DFT results

compound  symmetry  system  theory  remark  result
C adatom layer on IrAl(110) terminated by both Al and Ir atoms  -  1.02 nm² cell  rev-vdW-DF2  the surface itself rearranges; at best metastable in rev-vdW-DF2; may be far too high, as forms that rebuild the surface were set aside  eΦ at an adsorbate coverage of 9.8 per nm² 5.21 eV; mean Bader charge per adsorbate at 9.8 per nm² -1.26 e
Mo(110) slab with a CHC adsorbate layer  -  1.12 nm² cell  rev-vdW-DF2  -  eΦ at an adsorbate coverage of 0.9 per nm² 4.76 eV; mean Bader charge per adsorbate at 0.9 per nm² -1.32 e; eΦ at an adsorbate coverage of 1.8 per nm² 4.68 eV; mean Bader charge per adsorbate at 1.8 per nm² -1.33 e; eΦ at an adsorbate coverage of 2.7 per nm² 4.58 eV; mean Bader charge per adsorbate at 2.7 per nm² -1.32 e
Cu  Fm-3m, no. 225  freestanding (111) thin film (t = 1.86 nm), 9 atomic layers, with 9 H atoms/nm² adsorbed in an ordered layer on the top face  PBEsol on rescaled r2SCAN geometries  this method missed its lab check on elements' work functions  (Φ_top + Φ_bottom)/2 4.92 eV
an adlayer of AlF on Al-terminated γ-TiAl(110)  -  1.37 nm² cell  rev-vdW-DF2  -  eΦ at an adsorbate coverage of 0.7 per nm² 4.63 eV; mean Bader charge per adsorbate at 0.7 per nm² -0.29 e; eΦ at an adsorbate coverage of 2.2 per nm² 5.25 eV; mean Bader charge per adsorbate at 2.2 per nm² -0.27 e; eΦ at an adsorbate coverage of 4.4 per nm² 4.83 eV; eΦ at an adsorbate coverage of 8.8 per nm² 4.36 eV
initially bare cubic TaN(100), after adsorbing 1.3 Cl per nm²  -  0.77 nm² cell  rev-vdW-DF2//r2SCAN+rVV10  the starting surface has a lower form  work function (WF) 4.44 eV; work function change upon surface modification 0.93 eV
coherent epitaxial Os film on Nb(110)  -  3 monolayers  r2SCAN+rVV10  -  work function (WF) 5.05 eV; shortest distance between the first layer and substrate Nb atoms 2.68 Å; q_Bader per atom (first layer) -0.51 e; surface-layer spin moment per atom, magnitude, from Hirshfeld analysis 0.47 μB; d-band center of the top layer relative to the Fermi level -1.51 eV
overlayer of NH2 on Si-terminated Mo3Si(110)  -  1.35 nm² cell  rev-vdW-DF2  the surface itself rearranges; at best metastable in rev-vdW-DF2  eΦ at an adsorbate coverage of 15.5 per nm² 2.43 eV; mean Bader charge per adsorbate at 15.5 per nm² -0.73 e
adsorption layer of CH3O on the (210) facet of TiSi (silicon termination, cell edges b < c < a)  -  0.97 nm² cell  rev-vdW-DF2  the surface itself rearranges; at best metastable in rev-vdW-DF2  eΦ at an adsorbate coverage of 12.3 per nm² 2.17 eV; mean Bader charge per adsorbate at 12.3 per nm² -0.81 e